First-principles data

formula	functional	remark	0 K thermochemical threshold energy [eV]
dissociative electron attachment to gas-phase WO2H yielding O⁻ and W(O)H	ωB97M-V//ωB97X-D3(BJ)	not checked against measurements	5.75
gas-phase dissociative ionization e⁻ + AlHMe2 → AlHMe⁺ + CH3 + 2 e⁻	CCSD(T)//ωB97X-D3(BJ)	not checked against measurements	10.12
the gas-phase dissociative ionization e⁻ + AsBr3 → AsBr2⁺ + Br + 2 e⁻	ωB97M-V//ωB97X-D3(BJ)	not checked against measurements	10.85
O-loss channel forming LuCl⁻ in DEA to gaseous LuOCl	PBE0-D3(BJ)//ωB97X-D3(BJ)	not checked against measurements	5.11